Calculated properties

non-crystalline HfO2 layer over a non-crystalline SiO2 underlayer, Hf atom (bonded to 6 O at 2.01 to 2.21 Å; bonded to the added O; 1.4 Å into the amorphous HfO2 from the interface) at interstitial O (charge +2; 1.8 Å into the amorphous HfO2 from the interface) in a stack by HSE06 ΔSCF (remark: atoms' shifts narrowly missed their lab check; one small model of the interface; includes a wider rearrangement of the stack; atoms move off their sites; the frozen core made Hf's shifts 21% too large in test molecules) → Hf 4f BE shift vs. the same atom without the defect 0.84 eV